First-principles data

Mg5Te4S (P21/m)
functional: r²SCAN+rVV10
calculated bandgap: 1.8 eV